DFT results

WC run on L12 Ni3Ge (remark: doubtful: it includes the strain energy of another functional's geometry) finished: formation enthalpy = -0.31 eV/atom [measured: formation enthalpy = -117 kJ/mol]
PET-MAD-S 1.6+D3(BJ) (machine-learned potential) run on monoclinic ordered LiGaSe0.5S1.5 in C2, No. 5 finished: formation enthalpy = -1.22 eV/atom
PBEsol run on Ag2CdSnS3Se in Cm finished: formation enthalpy = -0.34 eV/atom
r2SCAN run on CaZnGe in P-62m finished: formation enthalpy = -0.55 eV/atom
MACE-MPA-0 (machine-learned potential) run on Rh5NiAl4 in P4/mmm finished: formation enthalpy = -0.86 eV/atom
PBEsol run on SrAgCu in I-4m2 finished: formation enthalpy = -0.11 eV/atom
PBEsol run on Cs3ClBr2 in P-3m1 finished: formation enthalpy = -1.94 eV/atom
PET-OMat-S (machine-learned potential) run on trigonal Ti3MoRh2 in P-3m1, No. 164 finished: formation enthalpy = -0.64 eV/atom
BEEF-vdW run on orthorhombic hafnium digermanide in Cmcm, No. 63 (remark: doubtful: it includes the strain energy of another functional's geometry) finished: formation enthalpy = -0.41 eV/atom
r2SCAN run on rhombohedral Mg2RhAl3 in R-3m, No. 166 finished: formation enthalpy = -0.46 eV/atom
rev-vdW-DF2 run on monoclinic ordered Ta0.75Nb0.25Se0.25S2.75 in Pm, No. 6 finished: formation enthalpy = -0.97 eV/atom
PBEsol run on orthorhombic RuCo2Cu2Al5 in Amm2, No. 38 finished: formation enthalpy = -0.48 eV/atom
PBEsol run on tetragonal Zr5Ti4Ir4 in I4/m, No. 87 finished: formation enthalpy = -0.62 eV/atom
PBEsol run on orthorhombic Ba2LaRu6Sb6 in Fmmm, No. 69 (remark: doubtful: it relaxed to a cell whose proportions differ from the given one's by over 8%) finished: formation enthalpy = -0.41 eV/atom
PBEsol run on monoclinic Ga3AlP2NAs in Pm, No. 6 finished: formation enthalpy = -0.32 eV/atom
HSE06 run on cubic Ni6InGaN in F-43m, No. 216 (remark: doubtful: it includes the strain energy of another functional's geometry) finished: formation enthalpy = -0.16 eV/atom
r2SCAN run on orthorhombic Mo2CoNiGe2 in Pmc2_1, No. 26 finished: formation enthalpy = -0.12 eV/atom
HSE06 run on monoclinic MnAg2Au6Cu2 in C2/m, No. 12 (remark: doubtful: it includes the strain energy of another functional's geometry) finished: formation enthalpy = -0.09 eV/atom
HSE06 run on Pt6In8Si in R-3 finished: formation enthalpy = -0.64 eV/atom
MS-PBEl run on monoclinic Ag4Zn2Ga5 in C2/m, No. 12 (remark: doubtful: it includes the strain energy of another functional's geometry) finished: formation enthalpy = -0.03 eV/atom
rev-vdW-DF2 run on orthorhombic H2HgNBr in Pmma, No. 51 finished: formation enthalpy = -0.34 eV/atom
r2SCAN run on rhombohedral Ta4Mo3 in R-3m, No. 166 finished: formation enthalpy = -0.18 eV/atom
PET-OMat-S (machine-learned potential) run on rhombohedral PdAu2 in R-3m, No. 166 finished: formation enthalpy = -0.07 eV/atom
PBEsol run on monoclinic Fe5Ni7 in C2/m, No. 12 finished: formation enthalpy = -0.03 eV/atom
rev-vdW-DF2 run on trigonal Pd7Cu4Ga in P-3m1, No. 164 (remark: doubtful: it includes the strain energy of another functional's geometry) finished: formation enthalpy = -0.21 eV/atom
MACE-MPA-0 (machine-learned potential) run on rhombohedral FePtNi5 in R3m, No. 160 finished: formation enthalpy = 0.02 eV/atom
r2SCAN run on Na7Ag5Sb4O16 in P2 finished: formation enthalpy = -1.40 eV/atom
r2SCAN run on K2SiAs2 in Ibam finished: formation enthalpy = -0.59 eV/atom
PBEsol run on CoPSe in Pbca finished: formation enthalpy = -0.58 eV/atom
PET-OMat-S (machine-learned potential) run on orthorhombic SrLaCo in Cmcm, No. 63 finished: formation enthalpy = -0.02 eV/atom
r2SCAN run on orthorhombic Rb2PdBr2ClI in Amm2, No. 38 finished: formation enthalpy = -1.45 eV/atom
PET-OMat-S (machine-learned potential) run on orthorhombic Sc10Bi3Sb5Te2 in Amm2, No. 38 finished: formation enthalpy = -0.89 eV/atom